First-principles data

We ran optB88-vdW on a Pt atom occupying a Ga lattice site (PtGa) in wolframite-type GaTaO<sub>4</sub> (P2/c, no. 13) (25% Pt) and found that its M<sub>tot</sub> per cell is 0.969 μB and its maximum local spin moment is 0.510 μB.
We ran AM05 on a neutral missing P atom (VP) in AlPO<sub>4</sub> (Cmcm, no. 63) (48-atom cell) and found that its M<sub>tot</sub> per cell is 5 μB and its maximum local spin moment is 1.102 μB.
When N substituting for O (4-fold site) in BaTiAs2O8 (P-3) (1 in 24) is calculated with PBEsol+U, the M<sub>tot</sub> per cell is 1 μB and the maximum local spin moment is 0.725 μB.
When a neutral As vacancy (site 2 of 3) in Al8P2As3Sb3 (Cm) (32-atom cell) is calculated with r²SCAN (remark: doubtful), the M<sub>tot</sub> per cell is 0.111 μB and the maximum local spin moment is 0.039 μB.